First-principles data

TiMnP in P$\bar{6}$2m, #189 by r²SCAN → Ti 3d contribution to N(E$_{F}$) in states per eV per Ti atom 0.61, Mn 3d contribution to N(E$_{F}$) in states per eV per Mn atom 0.69, P 3p contribution to N(E$_{F}$) in states per eV per P atom 0.067
Y$_{3}$AuIn$_{2}$ in P4/mmm, #123 by r²SCAN → Y 4d contribution to N(E$_{F}$) in states per eV per Y atom 0.76, Au 5d contribution to N(E$_{F}$) in states per eV per Au atom 0.097, In 5s contribution to N(E$_{F}$) in states per eV per In atom 0.039, In 5p contribution to N(E$_{F}$) in states per eV per In atom 0.28
Sr$_{3}$Pd$_{2}$Ag$_{4}$ in C2/m, #12 by r²SCAN → Sr 4d contribution to N(E$_{F}$) in states per eV per Sr atom 0.37, Pd 4d contribution to N(E$_{F}$) in states per eV per Pd atom 0.14, Ag 4d contribution to N(E$_{F}$) in states per eV per Ag atom 0.032
TaV$_{2}$Te$_{6}$ in C2/m, #12 by r2SCAN+rVV10 → Ta 5d contribution to N(E$_{F}$) in states per eV per Ta atom 0.55, V 3d contribution to N(E$_{F}$) in states per eV per V atom 0.58, Te 5s contribution to N(E$_{F}$) in states per eV per Te atom 0.008, Te 5p contribution to N(E$_{F}$) in states per eV per Te atom 0.25
RuRh$_{2}$Pt$_{6}$ in C2/m, #12 by r²SCAN → Ru 4d contribution to N(E$_{F}$) in states per eV per Ru atom 1.78, Rh 4d contribution to N(E$_{F}$) in states per eV per Rh atom 2.00, Pt 5d contribution to N(E$_{F}$) in states per eV per Pt atom 1.12
Ba$_{2}$Zn$_{4}$Al$_{3}$Sn in P$\bar{4}$m2, #115 by r²SCAN → Ba 5d contribution to N(E$_{F}$) in states per eV per Ba atom 0.57, Zn 3d contribution to N(E$_{F}$) in states per eV per Zn atom 0.013, Al 3p contribution to N(E$_{F}$) in states per eV per Al atom 0.56, Sn 5s contribution to N(E$_{F}$) in states per eV per Sn atom 0.049, Sn 5p contribution to N(E$_{F}$) in states per eV per Sn atom 0.37
LaMg$_{9}$Ni$_{3}$ in C2/m, #12 by r²SCAN → La 5d contribution to N(E$_{F}$) in states per eV per La atom 1.71, La 4f contribution to N(E$_{F}$) in states per eV per La atom 0.082, Ni 3d contribution to N(E$_{F}$) in states per eV per Ni atom 0.50
LaAg$_{7}$Al$_{5}$ in Imm2, #44 by r²SCAN → La 5d contribution to N(E$_{F}$) in states per eV per La atom 1.01, La 4f contribution to N(E$_{F}$) in states per eV per La atom 0.076, Ag 4d contribution to N(E$_{F}$) in states per eV per Ag atom 0.051, Al 3p contribution to N(E$_{F}$) in states per eV per Al atom 0.31
Fe$_{8}$RhS$_{8}$ in Fmmm, #69 by r²SCAN → Fe 3d contribution to N(E$_{F}$) in states per eV per Fe atom 0.36, Rh 4d contribution to N(E$_{F}$) in states per eV per Rh atom 0.74, S 3p contribution to N(E$_{F}$) in states per eV per S atom 0.062
rhodium vanadate (RhVO$_{4}$) in Cmmm, #65 by r²SCAN → Rh 4d contribution to N(E$_{F}$) in states per eV per Rh atom 0.68, V 3d contribution to N(E$_{F}$) in states per eV per V atom 0.88, O 2p contribution to N(E$_{F}$) in states per eV per O atom 0.19
Sr$_{3}$Au$_{9}$Ga$_{2}$ in Immm, #71 by r²SCAN → Sr 4d contribution to N(E$_{F}$) in states per eV per Sr atom 0.34, Au 5d contribution to N(E$_{F}$) in states per eV per Au atom 0.079, Ga 4s contribution to N(E$_{F}$) in states per eV per Ga atom 0.10, Ga 4p contribution to N(E$_{F}$) in states per eV per Ga atom 0.61
CaY3Al2 in Pmma by r²SCAN → Ca 3d contribution to N(E$_{F}$) in states per eV per Ca atom 0.21, Y 4d contribution to N(E$_{F}$) in states per eV per Y atom 0.95, Al 3p contribution to N(E$_{F}$) in states per eV per Al atom 0.23